[GGA-PBEsol] MnTl12 in Im-3, no. 204: volume = 27.4 Å³ per atom
[PET-MAD-S 1.6 (machine-learned potential)] In3AsS3 in P21/m (remark: without LO-TO splitting): top optical phonon = 337 cm⁻¹
[r²SCAN] MoWCr10 in P-1, no. 2: density of states within about 0.4 eV of the Fermi level = 0.680 states/eV per atom
[GGA-PBEsol] Sc2FeAl4Ga2 in I4/mmm, on the lattice of Sc2FeAl4Si2: density of states within about 0.2 eV of the Fermi level = 0.492 states/eV per atom, shear modulus (Hill average) = 53.74 GPa, Young's modulus (Hill average) = 138.9 GPa, elastic constant C11 = 192.7 GPa, elastic constant C12 = 70.62 GPa, elastic constant C13 = 65.74 GPa
[HSE] Mn3CdO4 in R-3m, no. 166 (remark: doubtful: it includes the strain energy of another functional's geometry): energy of formation = -1.63 eV per atom
[GGA-PBEsol] Nb3Sb2 in R-3m, no. 166 (remark: without LO-TO splitting): top optical phonon = 240 cm⁻¹
[MACE-MPA-0 (machine-learned potential)] Mn2NiPdAl4 in Pmmm, no. 47: volume = 13.1 Å³ per atom
[HSE] VHfS4 in I-4, no. 82, ↑↓↑↓ spin stacking of (001) planes: largest spin moment on one atom = 1.020 μB
[r²SCAN] Na2SiSe3 in Cmc21, no. 36: density = 3.113 g/cm³, mean distance to the nearest neighbour = 2.470 Å, lattice constant a = 13.53 Å, lattice constant b = 8.076 Å, lattice constant c = 6.075 Å, mean distance from the Na site to its 4 nearest neighbours = 2.935 Å
[HSE] TaCoRu in P63/mmc, no. 194 (remark: without LO-TO splitting): top optical phonon = 284 cm⁻¹
[PET-OMat-S (machine-learned potential)] Ru4Fe2NiAl7 in C2/m, no. 12: lowest optical phonon at the zone centre (negative if imaginary) = 119.8 cm⁻¹
[TPSS] MoPd in Pmma, no. 51, under biaxial strain of +4.5% in the (100) plane: density of states within about 0.2 eV of the Fermi level = 0.885 states/eV per atom, mean Fermi velocity = 3.341 10⁵ m/s